Simulation summary

r2SCAN run on tetragonal Co₂Ni₃Cu (#123) finished: bulk modulus B = 211 GPa
r2SCAN+rVV10 shifted to the HSE06 gap run on cubic Cs₄PaU₃S₁₂ (#229) finished: α at 589 nm (direct transitions only) = 26 per μm, ideal solar cell efficiency for a 0.5 μm thick absorber with direct absorption only = 30.4 %
r2SCAN run on rhombohedral ScHf₂TaCo₈ (#160) finished: occupation n_3d per Co atom = 7.8, barycentre of the filled part of the Co 3d band referenced to the Fermi energy = -2.56 eV
r2SCAN+rVV10 run on rhombohedral BaZrSb₂ (#166), 121Sb Mössbauer spectrum finished: Sb isomer shift relative to InSb = 0.94 mm/s, Sb Mössbauer quadrupole coupling constant e²qQ = 1.20 mm/s, main component Vzz of the EFG tensor at Sb = -2.73 ×10²¹ V/m², Sb quadrupolar asymmetry parameter ηQ = 0.00